DFT results

Formula; Space group; System; Method; Remark; Result
SnZnS₂; #6; +1% strain applied along the [100] axis; rVV10; -; "energy relative to the unstrained cell 0.139 meV/atom; uniaxial stress, positive in tension 0.170 GPa"
RuCoNi; #156; +2% biaxial strain parallel to (0001); WC; -; magnetic moment 0.57 μB per atom
CoAgCu; #44; -; PBEsol; -; magnetic moment 0.53 μB per atom
Ni₄Sn₃Si; #6; -; rSCAN; doubtful: it includes the strain energy of another functional's geometry; formation energy -0.20 eV per atom